SevenNet-l3i5 (machine-learned potential) predicts that SnSi3C4 (space group #38) (uniaxial strain ε = +0.8% along [100]) (remark: without LO-TO splitting) has a highest phonon wavenumber at q = 0 (without LO–TO splitting) of 804 cm^-1.